Computed values

GGA-PBEsol run on tetragonal titanium iridium cobalt germanide TiIrCoGe (space group I-4m2), uniaxial [001] strain of +2%, laterally clamped finished: lowest optical-branch frequency at the BZ center (negative for an imaginary mode) = 112.0 1/cm